With HSE06, we obtain for Fe4PdPt4 (I4/mmm) a calculated bandgap energy of 0.0 eV.
With GGA-PBEsol, we obtain for the (100) surface of CePd2Si2 (I4/mmm) (6.2 Å film) a spin polarization P close to the Fermi level of 55.41 % and a maximum local spin moment of 0.869 μB.
Calculations on the Y2IrNi (110) surface (Fm-3m) (7.1 Å film) with MACE-MPA-0 (machine-learned potential) yield an E_surf of 1.1 J/m².
Calculations on the (11-20) surface of ZrGe2O6 (P-31m) (9.8 Å film) with r²SCAN+rVV10 yield an E_surf of 1.6 J/m².
Calculations on the zinc-blende beryllium oxide (110) surface (8.1 Å film) with r²SCAN yield an E_vac − E_CBM of 1.1 eV. Experiment gives BeO (P63mc) an electron affinity of 1.5 eV.
Calculations on substitutional Ru on the Pd site (Ru_Pd) in A15 V3Pd (1 in 8) with HSE06 yield a density of electronic states g(E) within roughly 0.4 eV on either side of the Fermi level of 0.811 states/eV per atom.
With HSE06, we obtain for substitutional Pb on the Ga site (PbGa) (site 4 of 4) in InGa4Al3Sb8 (R3m) (1 in 16) a ΔE_sub of 1.4 eV.
With r²SCAN+D3(BJ), we obtain for substitutional Al on the Cu site (AlCu) (site 1 of 2) in kesterite-type CZTSe (1 in 8) (remark: doubtful) a ΔE_sub of 0.0 eV.
Calculations on the Y2PdGe (110) surface (Amm2) (11.5 Å film) with r²SCAN yield an E_surf of 1.1 J/m².
Calculations on K2MnI3Cl3 (Fmm2) with r²SCAN+rVV10 yield a density of electronic states g(E) within roughly 0.4 eV on either side of the Fermi level of 0.205 states/eV per atom, a spin polarization P close to the Fermi level of 37.51 % and a maximum local spin moment of 3.359 μB.
With r²SCAN, we obtain for substitutional S on the As site (SAs) in CuZnAs (Cmc21) (1 in 8) a density of electronic states g(E) within roughly 0.4 eV on either side of the Fermi level of 0.161 states/eV per atom.
Calculations on Pd5Se (C2/m) with WC yield a density of electronic states g(E) within roughly 0.2 eV on either side of the Fermi level of 0.770 states/eV per atom.
Calculations on the (110) surface of Ti2MnFe (Fm-3m) (6.2 Å film) with GGA-PBEsol yield a magnetization M of 0.4 μB per atom.
Calculations on substitutional Cd on the In site (CdIn) in In2GaBSb4 (Pmm2) (1 in 8) with r²SCAN+SOC (remark: doubtful: it includes the strain energy of another functional's geometry) yield a ΔE_sub of 0.4 eV.
With r²SCAN+D3(BJ), we obtain for HfGe2 (Cmcm) a formation energy per atom of -0.5 eV atom⁻¹.
With HSE06, we obtain for CaZnIn (P31m) a density of electronic states g(E) within roughly 0.4 eV on either side of the Fermi level of 0.464 states/eV per atom.